Simulation summary

Q: What does r2SCAN give for TaVGa in Imma, orthorhombic?
A: The calculated band gap is 0.00 eV.

Q: What does r2SCAN give for Na4BaAs2 in R-3m?
A: The hole mass (harmonic mean over directions) is 0.696 m_e.

Task: estimate the r2SCAN result for V2PdGa in P4/mmm, tetragonal.
Answer: volume 13.8 Å³/atom

Task: estimate the HSE06+BSE result for AgTl2GaF6 in P-3m1, trigonal.
Answer: binding energy of the lowest direct exciton 2.145 eV and refractive index at 589 nm with excitons 1.836